Simulation summary

According to RPBE, the (010) surface of HfTi3N2 [Amm2] (remark: on (010), with the saddle 1.37 eV below the gas) has a barrier to splitting gaseous CO in RPBE of 0.00 eV.